First-principles data

rev-vdW-DF2 gives the band of the rock of CH2 bonded to C and N (mixed with the rock of CH3 bonded to C; one mode per cell) at the reacting site after the step N-H* + Hf(NEtMe)4 → N-Hf(NEtMe)3* + HNEtMe on NH$_2$/NH-terminated β-Si$_3$N$_4$(0001) (6.0 NH$_2$ nm⁻², 6.0 NH nm⁻²) (simulation cell of 1.5 nm²) (remark: such values missed their lab check in r2SCAN+rVV10; the product may have lower forms) a vibrational frequency in the harmonic approximation of 782 cm^-1.
rev-vdW-DF2 predicts that the band of the C-O stretch of CO bonded to W (the lower in wavenumber of 2 such; 2 modes per cell) at the reacting site after the step W(CO)6 → W(CO)5* + CO* on clean Ru(0001) (simulation cell of 1.0 nm²) (remark: such values missed their lab check in r2SCAN+rVV10; the product may have lower forms) has an intensity-weighted average harmonic wavenumber of 1995 cm^-1.
rev-vdW-DF2 gives the band of the bend of OH bonded to Hf and Si (mixed with the Si-O stretch of OH bonded to Si; bend of OH bonded to Si; the higher in wavenumber of 2 such; 2 modes per cell) at the reacting site before the step Hf-O-H* + SiCl4 → Hf-O-SiCl3* + HCl (earlier: HfCl4 binds at O-H and loses Cl as HCl, then H2O replaces the grafted group's Cl with OH, releasing HCl (three times)) on α-cristobalite SiO$_2$(101) with a single-silanol density of 4.9 nm⁻² (simulation cell of 1.6 nm²) (remark: such values missed their lab check in r2SCAN+rVV10) an intensity-weighted average harmonic wavenumber of 980 cm^-1.
r²SCAN gives Mn substituting for Ga paired with Si substituting for Ga (Mn$_{Ga}$–Si$_{Ga}$) in GaN (charge 0, Cs symmetry, local vibrational mode: the 6th highest of 8, in a phonon gap) (remark: its lab check passed, but had no case like this) a vibrational frequency in the harmonic approximation of 401 cm^-1 and a harmonic LVM frequency ω with ³⁰Si instead of ²⁸Si as the defect Si atom of 396 cm^-1.
rev-vdW-DF2 gives the band of the bend of OH bonded to Si (mixed with the Si-O stretch of OH bonded to Si; the 4th highest in wavenumber of 4 such; one mode per cell) at the reacting site after the step O-H* + Hf(NMe2)4 → O-Hf(NMe2)3* + HNMe2 on 4H-SiC(0001), with one OH on each top Si atom (1.0 nm² cell) (remark: an idealized termination; the product may have lower forms) a vibrational frequency in the harmonic approximation of 904 cm^-1.
PBEsol predicts that the band of the wag of BH2 bonded to two Ge (one mode per cell) at the reacting site after the step BH3(g) → BH2* + H* (at the two atoms of one dimer (bare Ge and bare Ge)) on clean 2×1-reconstructed Ge(001) surface (simulation cell of 2.6 nm²) (remark: other bonds also changed, which the equation doesn't show; the product may have lower forms) has a vibrational frequency in the harmonic approximation of 714 cm^-1.
r2SCAN+rVV10 predicts that the band of the rock of CH3 bonded to Si (the 3rd highest in wavenumber of 3 such; one mode per cell) at the reacting site after the step N-H* + SiMe3(NMe2) → N-SiMe3* + HNMe2 on Si(100)-(2×1) with coadsorbed NH$_2$ and H (one pair per dimer, all NH$_2$ along one edge of the dimer row) (simulation cell of 1.2 nm²) (remark: the product may have lower forms) has a vibrational frequency in the harmonic approximation of 662 cm^-1 and a harmonic frequency with H replaced by D of 498 cm^-1.
RPBE at r2SCAN's lattice gives C on O's site next to Si on Hf's site in HfO2 in Pca21 (charge +2, at a 4-fold site of O, C1 symmetry, local vibrational mode: the 2nd highest of 3) (remark: its lab check passed, but had no case like this; the structure may be metastable in r2SCAN) a harmonic vibrational frequency (96-site supercell, single k-point) of 893 cm^-1.
rev-vdW-DF2 predicts that the band of the wag of H bonded to Mo and Si (one mode per cell) at the reacting site before the step SiH3* → SiH2* + H* (earlier: SiH4 dissociates at its bond to H) on clean Mo(110) (simulation cell of 1.1 nm²) (remark: such values missed their lab check in r2SCAN+rVV10) has a vibrational frequency in the harmonic approximation of 330 cm^-1.
r2SCAN+rVV10 gives the band of the bend of OH bonded to Ga and In (the 2nd highest in wavenumber of 3 such; one mode per cell) at the reacting site after the step O-H* + AlMe3 → O-AlMe2* + CH4 on a-InGaZnO$_4$ surface at a coverage of 6.9 OH/nm² (simulation cell of 1.2 nm²) (remark: such values missed their lab check in r2SCAN+rVV10; one small patch, and a learned potential made the glass; the product may have lower forms) a vibrational frequency in the harmonic approximation of 822 cm^-1 and a harmonic frequency with H replaced by D of 657 cm^-1.